Computed values

When Mg₂RhPt in P4/mmm, No. 123 is calculated with r²SCAN, the average atomic basin volume of magnesium from Bader analysis is 5.0 Å^3, the average atomic basin volume of rhodium from Bader analysis is 23.6 Å^3 and the average atomic basin volume of platinum from Bader analysis is 26.3 Å^3. We ran HSE06 on PbCd(SeO₄)₂ in R3̄, No. 148 and found that its computed band gap is 5.1 eV. When La₂Mg₄IrAg in Amm2, No. 38 is calculated with r²SCAN, the plasma frequency is 2.83 eV, the r.m.s. Fermi speed is 3.83 ×10⁵ m/s, the bulk resistivity × electron mean free path is 25.7 ×10⁻¹⁶ Ω m², the ħω_p,min is 1.74 eV, the ω_p,max is 3.93 eV and the product of bulk resistivity and mean free path (ρ_0λ) along the optimal axis is 14.1 ×10⁻¹⁶ Ω m². When C₉H₁₀NO₁₂Pr in P1̄, No. 2 is calculated with r2SCAN+rVV10 shifted to the HSE06 gap, the RI at 589 nm (almost normal to the bc plane) is 1.62, the refractive index at 589 nm for light polarized at 27° to b is 1.81 and the n at 589 nm along the indicatrix axis 35° from the crystallographic c axis is 1.86.